Simulation summary

a-In-Ga-O (cation ratio In:Ga = 3:1), Ga atom (bonded to 5 O; to 4 O without the defect; 2.86 Å from the defect) at interstitial H (charge -1; as a hydroxyl; nearest metals In at 2.6 Å, In at 2.6 Å, In at 2.7 Å, Ga at 2.8 Å and Ga at 2.9 Å) | r²SCAN (remark: such values missed their lab check; a learned potential made the glass; it may ionize in a larger cell; metals trap two of the electrons, and in HSE06 such forms are almost never as stable as charge +1) | ⁷¹Ga NMR quadrupolar coupling parameter C_Q -13.8 MHz | η$_{Q}$ 0.28
amorphous In-Ga-Zn oxide (In:Ga:Zn = 4:2:3), Zn atom (bonded to 5 O; 3.83 Å from the defect) at interstitial H (charge -1; as H on metal; nearest metals Zn at 1.6 Å, In at 1.9 Å, In at 2.4 Å, In at 3.1 Å and In at 3.2 Å) | r²SCAN (remark: such values missed their lab check; a learned potential made the glass; usually not the lowest form at this charge; includes a lasting rearrangement of the glass) | ⁶⁷Zn NQCC (C_Q) 13.8 MHz | η$_{Q}$ 0.60